Calculations on a neutral Cu-site vacancy in IrCu2Al4 (Cmmm, #65) (28-atom cell, chemical potentials of the pure elements) with r²SCAN yield a ΔEf of 0.90 eV. With MACE-MPA-0 (machine-learned potential), we obtain for neutral Zr on the In site in Zr8In2C3N3 (P-3m1, #164) (48-atom cell, chemical potentials of the pure elements) a ΔEf of 0.77 eV.